First-principles data

Formula  Space group  Case  Theory  A_iso(¹³C) [MHz]  ¹³C anisotropic hyperfine parameter b (A∥ = a + 2b) [MHz]  Integrated spin magnetization in the atom's Voronoi volume [electrons]
4H-SiC  P6₃mc  point defect Cᵢ, 4H polytype, charge -1, spin 1/2, about Cs symmetry, nucleus: C with 1 C at 1.43 Å and 2 Si at 1.78 Å, with the most spin  PBEsol on HSE06 geometries  37.0  50.7  0.528